First-principles data

Formula & Symmetry & System & measured & Theory & Remark & Calculated bandgap energy [eV] \\
\hline
BiGaSe$_{3}$(010) surface & #11 & 3.9 Å film & - & r²SCAN & - & 2.49 \\
Zr$_{2}$V$_{2}$CuAg$_{3}$Ga$_{8}$ & #42 & - & - & HSE06 & - & 0.00 \\
Ra$_{2}$ZnBi$_{2}$ & #72 & - & - & HISS & - & 0.93 \\
Au$_{3}$InSbBi(010) surface & #11 & 8.2 Å film & - & HSE06 & - & 0.00 \\
ScTl$_{5}$S$_{4}$ & #12 & - & - & LDA & - & 0.20 \\
Al$_{5}$Sb$_{3}$Se$_{3}$ & #25 & - & - & MS0 & - & 1.34 \\
CaPb$_{2}$O$_{2}$Cl$_{2}$ & #12 & nanosheet, 2 layers & - & rVV10 & - & 2.51 \\
Mg$_{2}$Pt(101) surface & #140 & 18.9 Å film & - & HSE12s & - & 0.00 \\
CaMg$_{2}$Cu$_{2}$(001) surface & #12 & 10.0 Å film & - & PBEsol & - & 0.00 \\
SrCa$_{2}$Ga$_{2}$(100) surface & #139 & 12.1 Å film & - & HSE06 & - & 0.00 \\
Mn$_{2}$Fe$_{2}$PdNi$_{5}$ & #47 & - & - & LDA & - & 0.00 \\
In$_{6}$P$_{2}$As$_{3}$Sb(110) surface & #10 & 6.9 Å film & - & rMS-RPBEl & - & 0.00 \\
MnRh$_{2}$Al$_{3}$ & #123 & - & - & HSE06 & - & 0.00 \\
BiSeBr & #156 & nanosheet, 4 layers & bulk BiSeBr (Pnma): optical gap = 1.54 eV (light polarised E perpendicular to c) & r2SCAN+D3(BJ) & - & 0.76 \\
HfAsP(100) surface & #129 & 3.6 Å film & - & HISS & - & 1.08 \\
Cd$_{3}$Hg$_{2}$Te$_{5}$(100) surface & #44 & 9.2 Å film & - & PBEsol & - & 1.05 \\
V$_{8}$Cr(100) surface & #139 & 8.8 Å film & - & HSE06 & - & 0.00 \\
YPtPdIn & - & slab model of the (110) surface, about 12 Å thick, with Al for the outermost In & - & HSE06 & - & 0.00 \\
Pb$_{5}$SnSe$_{5}$S & #6 & - & - & LDA & doubtful: the gap is so narrow that the bands may be crossed or inverted & 0.08 \\
FeAlGe(001) surface & #129 & 16.4 Å film & - & PBEsol & - & 0.00 \\
SrGaTaO$_{5}$ & #15 & - & - & N12-SX & - & 5.47 \\
LaNi2Al5 & Immm & (010) surface, 7.0 Å film & - & SG4 & - & 0.00 \\
ZrAgAl(11$\bar{2}$0) surface & #194 & 9.1 Å film & - & HSE06 & - & 0.00 \\
Cs$_{2}$KI$_{3}$(11$\bar{2}$0) surface & #164 & 10.5 Å film & - & HSE12s & - & 4.41 \\
La3ScZn4 & P4/mmm & - & - & r²SCAN & - & 0.00 \\
BaMgAg & #129 & - & - & HSE12s & - & 0.00 \\
NiAgCu$_{5}$(100) surface & #107 & 5.3 Å film & - & r²SCAN & - & 0.00 \\
Sc$_{4}$IrAu$_{2}$In & #12 & - & - & HSE06 & - & 0.00 \\
Pt$_{2}$Pd$_{2}$SiGe & #99 & - & - & PBEsol & - & 0.00 \\
LiRuO$_{3}$(100) surface & #62 & 10.3 Å film & - & HSE06 & - & 0.00 \\
Hf$_{2}$Ti$_{2}$C$_{3}$N(11$\bar{2}$0) surface & #166 & 7.9 Å film & - & HISS & - & 0.00 \\
Si$_{4}$AsN$_{3}$O$_{2}$ & #1 & - & - & LDA & - & 3.27 \\